DFT results

According to HSE06, Ba2Nb13AgO18 (Fmm2) has a mean density of states in a window of roughly ±0.4 eV centred on EF of 0.197 states/eV per atom.
According to HSE06, the (10-10) facet of rhombohedral NaN3 (slab thickness = 5.3 Å) has a mean NN distance of 1.444 Å, a film thickness t from the outermost nuclear positions of 4.288 Å and a closest atom–atom distance of 1.142 Å.
According to LDA, the (11-20) surface of AlBAs2 (R3m) (3.7 Å film) has an electron affinity of 4.55 eV.
According to BEEF-vdW, a neutral Bi vacancy in PbBi2S4 (R-3m) (28-atom cell, from the pure elements) (remark: doubtful: it includes the strain energy of another functional's geometry) has a defect formation enthalpy ΔHf of 3.65 eV.